First-principles data

| Crystal | Space group | Case | Theory | Remark | ¹³⁹La Fermi contact hyperfine coupling [MHz] | Anisotropic ¹³⁹La hyperfine coupling constant b (A∥ = a + 2b) [MHz] |
|---|---|---|---|---|---|---|
| hexagonal La2O3 | P-3m1 | N on O's site next to Si on La's site, charge -1, spin 1/2, on the O site with 4 La at a mean 2.39 Å, about C1 symmetry, nucleus: La with 7 O at 2.33 to 2.85 Å, 3.76 Å from the atom with the most spin | DD-PBE0 on HSE06 geometries | this charge is never the stable one; the cell is far too small for this state; the isotropic part lacks core polarization | 57.7 | 5.75 |
| monoclinic ZrO₂ | - | Cl atom occupying an O lattice site paired with a La atom occupying a Zr lattice site, charge -1, spin 1/2, on the O site with 3 Zr at a mean 2.09 Å, about C1 symmetry, nucleus: La with 6 O at 2.24 to 2.47 Å and 1 Cl at 2.78 Å, part of the defect, 3.66 Å from the atom with the most spin | hybrid DFT (HSE06) | hardly checked against measurements for such a metal; the isotropic part lacks core polarization | -2.59 | 0.65 |
| monoclinic HfO₂ | P2₁/c | La atom occupying a Hf lattice site paired with a Ta atom occupying a Hf lattice site, charge +1, spin 1/2, about C1 symmetry, nucleus: La with 7 O at 2.29 to 2.42 Å, part of the defect, 2.35 Å from the atom with the most spin | r²SCAN on HSE06 geometries | the isotropic part lacks core polarization | 137 | 43.3 |